DFT results

We ran DFT-r2SCAN on HfRu2Y (space group Fm-3m, cubic) and found that its E_form is -0.55 eV per atom.
When CoLa8Ni3O16 (space group Pmma, orthorhombic) is calculated with r²SCAN+U, the cell volume per atom is 13.7 Å³ per atom.
We ran DFT-r2SCAN on AcRhSi3 (space group P4/nmm) and found that its cell volume per atom is 18.9 Å³ per atom.
We ran DFT-r2SCAN on AsFeP (space group P212121, orthorhombic) and found that its compression modulus is 167 GPa.